Computed values

Within DFT (LDA), the (100) surface of ScNi2Al2 in P4/nmm (7.6 Å film) (remark: doubtful: it includes the strain energy of another functional's geometry) is found to have a surface energy of 1.76 J/m2.

Within WC, the (11-20) hexagonal Ba2Cl2PTl surface in P-6m2 (4.4 Å film) (remark: doubtful: it includes the strain energy of another functional's geometry) is found to have a surface energy of 0.32 J/m2.

the (110) tetragonal Ir8Ti surface in I4/mmm (17.2 Å film) was studied in DFT (r2SCAN), where its surface energy equals 2.93 J/m2.

the (100) tetragonal Ir2Pt surface in I4/mmm (8.2 Å film) was studied in MS-B86bl (remark: doubtful: it includes the strain energy of another functional's geometry), where its surface energy equals 2.81 J/m2.

Within rev-vdW-DF2, the (11-20) hexagonal ordered ZnW0.5Mo0.5N2 surface in P-6m2 (7.2 Å film) (remark: doubtful: it includes the strain energy of another functional's geometry) is found to have a surface energy of 2.75 J/m2.

Within MACE-MPA-0 (machine-learned potential), the (10-10) surface of Zn3Se2Te in P63mc (7.1 Å film) is found to have a surface energy of 0.21 J/m2.

Within DFT-PBEsol, the (11-20) rhombohedral C4MoTi2V surface in R3m (4.5 Å film) is found to have a surface energy of 3.53 J/m2.

Within optPBE-vdW, the (100) surface of SrMn2C2 in I4/mmm (3.5 Å film) (remark: doubtful: it includes the strain energy of another functional's geometry) is found to have a surface energy of 1.66 J/m2.

Within MACE-MPA-0 (machine-learned potential), the (001) tetragonal In4Mg4Sn surface in I4/mmm (4.4 Å film) is found to have a surface energy of 0.53 J/m2.

Within hybrid DFT (HSE06), the (001) surface of Sr3Si2As4 in C2/c (9.3 Å film) (remark: doubtful: it includes the strain energy of another functional's geometry) is found to have a surface energy of 0.44 J/m2.

the (110) cubic GeLiLuNi surface in F-43m (8.7 Å film) was studied in DFT (LDA) (remark: doubtful: it includes the strain energy of another functional's geometry), where its surface energy equals 1.22 J/m2.

Within hybrid DFT (HSE06), the (11-20) rhombohedral HfN2Y surface in R-3m (6.5 Å film) (remark: doubtful: it includes the strain energy of another functional's geometry) is found to have a surface energy of 2.60 J/m2.